Calculations on LiBH4 [F-43m, cubic] with r2SCAN yield a density of 0.77 g/cm^3, an energy relative to the most stable decomposition products of 67 meV/atom and a cohesive energy of 3.16 eV per atom. As measured, LiBH4 (Pnma) has a density of 0.666 g/cm³.
Calculations on InZn4Cu3Pd2 [R-3m, rhombohedral] with r2SCAN yield a density of 9.26 g/cm^3, an energy relative to the most stable decomposition products of 52 meV/atom, a cohesive energy of 3.07 eV per atom and a density of states at the Fermi level of 0.27 per eV per atom.
Calculations on Dy2Ge2O7 [P21/c, monoclinic] with r2SCAN yield a G of 51 GPa and a modulus of elasticity in tension of 135 GPa.
With G0W0 from r2SCAN, we obtain for LiSH [Ama2, orthorhombic] a calculated min. direct gap (G0W0, incl. SOC) of 6.27 eV and a calculated Eg,dir − Eg (G0W0+SOC) of 0.00 eV.
With PBEsol, fully quasi-harmonic, we obtain for PrThB4C4 [P4/m] a full-QHA αV/3 at 300 K (PBEsol) of 5.1 ×10⁻⁶ K⁻¹.
Calculations on AuSbTe [P3m1, trigonal] with linear response in PBEsol yield an electron-phonon mass enhancement parameter λ of 0.64.
With HSE06, we obtain for ScAgSe2 [P-3m1, trigonal] a calculated E_gap of 1.4 eV.
Calculations on Ga3ReZr4 [I4/mcm, tetragonal] with PBE yield a net magnetization of 0.0 μB per atom.